DFT results

Zr3Fe2Ni in I4/mmm by GGA-PBEsol → DOS within ~0.4 eV of EF 0.848 states/eV per atom, DOS spin polarization near EF 3.83 %, highest spin moment of any atom 0.197 Bohr magnetons
ThCr2Si2-type ScCo2Si2 by HSE → DOS within ~0.4 eV of EF 0.261 states/eV per atom
bunsenite (nickel(II) oxide) by rev-vdW-DF2+SOC (remark: doubtful) → DOS within ~0.4 eV of EF 0.787 states/eV per atom, highest spin moment of any atom 1.221 Bohr magnetons; vs experimental value: ordered moment = 1.81 μB (for Ni, neutron diffraction)
tetragonal BaMn2As2O in P4/mmm, spiral magnetic structure, 120° turn angle by LDA → DOS within ~0.4 eV of EF 0.665 states/eV per atom, highest spin moment of any atom 2.831 Bohr magnetons, relative total energy (ferromagnetic start = 0) 14.61 meV per Mn atom
ReWCr10 in P-1, +2% biaxial strain in the (001) plane by r²SCAN → DOS within ~0.4 eV of EF 0.782 states/eV per atom, mean biaxial stress (tension positive) 9.690 GPa
orthorhombic MnPd5Co6 in Cmmm by HSE → DOS within ~0.4 eV of EF 0.417 states/eV per atom, DOS spin polarization near EF -47.43 %, highest spin moment of any atom 4.001 Bohr magnetons
Al5Ga3P4As4 in P1, -3% uniaxial strain along [100] by GGA-PBEsol → DOS within ~0.4 eV of EF 0.284 states/eV per atom, energy relative to the unstrained structure 3.233 meV per atom, σ (uniaxial, tension positive) -2.267 GPa
cubic ZrTiTa12W2 in Fm-3, under uniaxial strain of +3% in the [110] direction by SCAN+rVV10 → DOS within ~0.4 eV of EF 0.972 states/eV per atom
monoclinic AlTa2W8 in C2/m by SOGGA11 → DOS within ~0.4 eV of EF 0.595 states/eV per atom
rhombohedral BaCa3Rh6Cu2 in R3m, under uniaxial strain of -3.6% in the [0001] direction by HSE → DOS within ~0.4 eV of EF 0.577 states/eV per atom, energy relative to the unstrained structure 9.829 meV per atom, σ (uniaxial, tension positive) -4.942 GPa
tetragonal Mo3Co4Ni5 in P4/mmm, under uniaxial strain of -1.5% in the [110] direction by WC → DOS within ~0.4 eV of EF 1.287 states/eV per atom
C20H20F6O4PS12 in P-1, at 1.5 GPa by r²SCAN → DOS within ~0.4 eV of EF 0.062 states/eV per atom
Nb6MoPd in Cmmm by rev-vdW-DF2 → DOS within ~0.4 eV of EF 0.854 states/eV per atom
rhombohedral Ba2SrCu3As3 in R32 by GGA-PBEsol → DOS within ~0.4 eV of EF 0.298 states/eV per atom
orthorhombic Co2Pd3Pt3 in Fmmm by GGA-PBEsol (remark: not the ground state) → DOS within ~0.4 eV of EF 1.486 states/eV per atom, highest spin moment of any atom 2.074 Bohr magnetons
tetragonal FePt4Pd in P4/mmm, parallel magnetic moments by GGA-PBEsol (remark: doubtful) → DOS within ~0.4 eV of EF 1.227 states/eV per atom
Sr3NiAs2O9 in P-3m1 by r²SCAN → DOS within ~0.4 eV of EF 0.262 states/eV per atom, DOS spin polarization near EF -53.77 %, highest spin moment of any atom 1.689 Bohr magnetons
HfMn2AsP in P4/mmm by PBEsol+SOC → DOS within ~0.4 eV of EF 0.811 states/eV per atom
triclinic V3Se4 in P-1, under uniaxial strain of +2.25% in the [100] direction by GGA-PBEsol → DOS within ~0.4 eV of EF 0.623 states/eV per atom, highest spin moment of any atom 1.607 Bohr magnetons, energy relative to the unstrained structure 3.725 meV per atom, σ (uniaxial, tension positive) 3.047 GPa
orthorhombic SnCu3O4 in Pmm2 by r²SCAN → DOS within ~0.4 eV of EF 0.512 states/eV per atom, DOS spin polarization near EF -38.51 %, highest spin moment of any atom 0.351 Bohr magnetons
cubic Zn3CdIr4Rh4Al4 in P-43m by optB88-vdW (remark: doubtful) → DOS within ~0.4 eV of EF 0.334 states/eV per atom
monoclinic Co8Rh3 in C2/m by r²SCAN → DOS within ~0.4 eV of EF 0.822 states/eV per atom, DOS spin polarization near EF -67.81 %, highest spin moment of any atom 2.011 Bohr magnetons
CoPt3 in C2/m, spins up-up-down by LDA → DOS within ~0.4 eV of EF 1.371 states/eV per atom, DOS spin polarization near EF -9.15 %, highest spin moment of any atom 1.820 Bohr magnetons, ΔE with respect to the parallel-spin start 46.31 meV per Co atom; vs experimental value: CoPt3 (Cu3Au type, Pm-3m): ordered moment = 1.64 μB (for Co, atomically ordered)
tetragonal Sc3Co2Ga in P4/mmm, spin-paired calculation by GGA-PBEsol → DOS within ~0.4 eV of EF 0.625 states/eV per atom, relative energy (reference: run with ferromagnetic initial moments) 5.23 meV per Co atom